| Formula | Symmetry | Functional | Minimum Ir–Al interatomic distance [Å] | Minimum V–Al interatomic distance [Å] |
|---|---|---|---|---|
| VIrAl2 | Fm-3m | DFT-r2SCAN | 2.63 | 2.63 |